DFT results

Task: estimate the r²SCAN result for CaIr2GaSi in P4/nmm.
Answer: DOS at E_F 0.29 per eV per atom

Q: What does r²SCAN give for PdTi5S10 in P-1?
A: The DOS at E_F is 0.18 per eV per atom.

Task: estimate the r2SCAN+rVV10 result for Sn₄AgSe₈ in R3̄m, #166.
Answer: DOS at E_F 0.15 per eV per atom

Task: estimate the r²SCAN result for Zn₃MgBa₂Si₄ in P4̄m2, #115.
Answer: DOS at E_F 0.23 per eV per atom

Task: estimate the r²SCAN result for SnAg₂Ca₃ in P3̄m1, #164.
Answer: DOS at E_F 0.30 per eV per atom

Task: estimate the r²SCAN result for TaTiSb in I4/mmm, #139.
Answer: DOS at E_F 0.54 per eV per atom

Q: What does r2SCAN+rVV10 give for Pr3PtI3 in I4132?
A: The DOS at E_F is 0.56 per eV per atom.

Q: What does r²SCAN give for NiYb₃ in Pnma, #62?
A: The DOS at E_F is 0.89 per eV per atom.

Q: What does r²SCAN give for Ag₂PdY in I4/mmm, #139?
A: The DOS at E_F is 0.32 per eV per atom.

Q: What does r²SCAN give for CdLu₃N in Pm3̄m, #221?
A: The DOS at E_F is 0.14 per eV per atom.

Task: estimate the r²SCAN result for Cu₂Mg in P6₃/mmc, #194.
Answer: DOS at E_F 0.34 per eV per atom

Task: estimate the r²SCAN result for ZnAu₄Ca₅ in P4/mmm, #123.
Answer: DOS at E_F 0.71 per eV per atom